Calculated properties

PBE hop and exchange barriers with kinetic Monte Carlo run on Au deposited on Pd(100) at 273 K and 0.001 ML/s finished: atoms exchanged into the seed = 0.0 %